Computed values

Calculations on the (10-10) surface plane of α-Ti in P6_3/mmc, no. 194 (t_film = 5.0 Å) with GGA-PBEsol yield an average nearest-neighbor distance of 2.725 Å, a height difference between the highest and lowest nuclei in the film of 3.093 Å and a minimum nearest-neighbour distance of 2.725 Å.
With PBE+D3(BJ), we obtain for an ultrathin sheet of 2H-PbI2 (3-layer) an average nearest-neighbor distance of 3.240 Å, a thickness t measured between outermost atomic centres of 17.78 Å and a mean interlayer d-spacing of 6.992 Å.
With GGA-PBE, we obtain for the (0001) surface plane of alpha-Zr in P6_3/mmc, no. 194 (t_film = 7.8 Å) an average nearest-neighbor distance of 3.110 Å, a height difference between the highest and lowest nuclei in the film of 4.980 Å and a minimum nearest-neighbour distance of 3.110 Å.
Calculations on a (001) surface slab of AgCl (about 11 Å thick, with gold in place of the outermost silver) with GGA-PBEsol yield an average nearest-neighbor distance of 2.724 Å, a thickness t measured between outermost atomic centres of 8.389 Å and a nearest-neighbour separation between a substitutional atom and the host film of 2.724 Å.
With GGA-PBE, we obtain for the (11-20) surface plane of NiCoSi4 in R-3m, no. 166 (t_film = 7.6 Å) an average nearest-neighbor distance of 2.321 Å, a height difference between the highest and lowest nuclei in the film of 5.837 Å and a minimum nearest-neighbour distance of 2.294 Å.
With r2SCAN+rVV10, we obtain for an ultrathin sheet of alpha-SnSe in Pnma, no. 62 (number of layers: 1) an average nearest-neighbor distance of 2.696 Å, a thickness t measured between outermost atomic centres of 2.913 Å, an a of 4.184 Å and a lattice constant b of 4.467 Å.
With GGA-PBE, we obtain for the (110) surface plane of Al2NiRh in P4/mmm, no. 123 (t_film = 8.4 Å) an average nearest-neighbor distance of 2.493 Å, a height difference between the highest and lowest nuclei in the film of 6.426 Å and a minimum nearest-neighbour distance of 2.423 Å.
Calculations on an ultrathin sheet of ordered Sn0.5Ge0.5Bi2Te4 in C2/m, no. 12 (2-layer) with r2SCAN+rVV10 yield an average nearest-neighbor distance of 3.039 Å, a thickness t measured between outermost atomic centres of 25.20 Å and a mean interlayer d-spacing of 14.08 Å.
Calculations on the (100) surface plane of orthorhombic RuB2 (t_film = 7.1 Å) with r²SCAN yield an average nearest-neighbor distance of 1.883 Å, a height difference between the highest and lowest nuclei in the film of 5.578 Å and a minimum nearest-neighbour distance of 1.713 Å.
With GGA-PBEsol, we obtain for the (001) surface plane of C11b MoGe2 (t_film = 8.2 Å) an average nearest-neighbor distance of 2.649 Å, a height difference between the highest and lowest nuclei in the film of 6.728 Å and a minimum nearest-neighbour distance of 2.643 Å.
With GGA-PBEsol, we obtain for the (110) surface plane of AlZnIr4B4 in C2/m, no. 12 (t_film = 8.5 Å) an average nearest-neighbor distance of 2.158 Å, a height difference between the highest and lowest nuclei in the film of 7.708 Å and a minimum nearest-neighbour distance of 1.950 Å.
With GGA-PBE, we obtain for the (11-20) surface plane of TaScC2 in R-3m, no. 166 (t_film = 6.4 Å) an average nearest-neighbor distance of 2.105 Å, a height difference between the highest and lowest nuclei in the film of 4.736 Å and a minimum nearest-neighbour distance of 2.042 Å.